{"compound": "ordered ScZnIn0.5Ga0.5O4", "space_group": "No. 8", "system": "neutral vacant Sc site (Va_Sc) (site 1 of 2), relative to the pure elements, supercell of 28 atoms", "method": "PW91", "remark": "doubtful: it includes the strain energy of another functional's geometry", "E_f [eV]": 12.06}
{"compound": "In1 O4 Sc1 Zn1", "space_group": "No. 160", "system": "neutral vacant Zn site (Va_Zn), relative to the pure elements, supercell of 28 atoms", "method": "r²SCAN", "E_f [eV]": 6.12}
{"compound": "Bi1 Sb3 Se1 Te5", "space_group": "No. 8", "system": "neutral Se-on-Te antisite defect (Se_Te) (site 4 of 5), relative to the pure elements, supercell of 30 atoms", "method": "PBE+D4", "remark": "doubtful: it includes the strain energy of another functional's geometry", "E_f [eV]": -0.09}
{"compound": "C4 N2 Ta3 Ti3", "space_group": "No. 99", "system": "neutral vacant C site (Va_C) (site 3 of 4), relative to the pure elements, supercell of 48 atoms", "method": "MACE-MPA-0 (machine-learned potential)", "E_f [eV]": 0.64}
{"compound": "ordered MgGe0.5Si0.5O3", "space_group": "No. 146", "system": "neutral vacant Ge site (Va_Ge), relative to the pure elements, supercell of 40 atoms", "method": "r²SCAN", "remark": "doubtful: it includes the strain energy of another functional's geometry", "E_f [eV]": 10.72}
{"compound": "Sn2Ge2SSe3", "space_group": "Pm", "system": "neutral Se vacancy (site 3 of 6), 32-atom cell, from the pure elements", "method": "r2SCAN+rVV10", "E_f [eV]": 2.61}
{"compound": "ordered Ba0.5Sr0.5TiO3", "space_group": "No. 123", "system": "neutral H at an interstitial site (H_i), relative to the pure elements, supercell of 30 atoms", "method": "MACE-MPA-0 (machine-learned potential)", "E_f [eV]": 2.18}
{"compound": "Mn6SnBi", "space_group": "P-6m2", "system": "neutral Mn vacancy (10-fold site), 24-atom cell, from the pure elements", "method": "PBE", "E_f [eV]": 0.49}